Simulation summary

We ran r²SCAN+DMFT at 600 K on trigonal SrIr₂O₆ (space group P3̄1m) (remark: with mostly assumed scattering) and found that its electronic thermal conductivity κe in the paramagnetic state at 600 K from DMFT is 2.9 W/m·K.
We ran r²SCAN+DMFT at 600 K on orthorhombic CrIrO₄ (space group Cmmm) (remark: with mostly assumed scattering) and found that its electronic thermal conductivity κe in the paramagnetic state at 600 K from DMFT is 6.3 W/m·K and its DMFT-calculated S²/ρ in the PM phase at 600 K is 0.0 μW/(cm K²).
We ran r²SCAN+DMFT at 600 K with a fixed double counting on VCo (space group Pm-3m) (remark: with mostly assumed scattering) and found that its electronic thermal conductivity κe in the paramagnetic state at 600 K from DMFT is 36.7 W/m·K.
We ran r²SCAN+DMFT at 600 K with a fixed double counting on cubic Ru (space group Fm3̄m) (remark: with mostly assumed scattering) and found that its electronic thermal conductivity κe in the paramagnetic state at 600 K from DMFT is 230.0 W/m·K.
We ran r²SCAN+DMFT at 600 K with a fixed double counting on Lu2Co2Zn (space group Cmmm) (remark: with mostly assumed scattering) and found that its electronic thermal conductivity κe in the paramagnetic state at 600 K from DMFT is 26.8 W/m·K.
When orthorhombic Y₂Co₃Ge₅ (space group Ibam) is calculated with r²SCAN+DMFT at 600 K with a fixed double counting (remark: with mostly assumed scattering), the electronic thermal conductivity κe in the paramagnetic state at 600 K from DMFT is 17.8 W/m·K.
We ran r²SCAN+DMFT at 600 K on orthorhombic CuPtO₂ (space group Pmmm) (double counting: following, bands: r2scan, kelvin: 600) (remark: with mostly assumed scattering) and found that its electronic thermal conductivity κe in the paramagnetic state at 600 K from DMFT is 44.9 W/m·K.
We ran r²SCAN+DMFT at 600 K with a fixed double counting on Ta3Mn2 (space group I4/mmm) (double counting: fixed, bands: r2scan, kelvin: 600) (remark: with mostly assumed scattering) and found that its electronic thermal conductivity κe in the paramagnetic state at 600 K from DMFT is 39.3 W/m·K.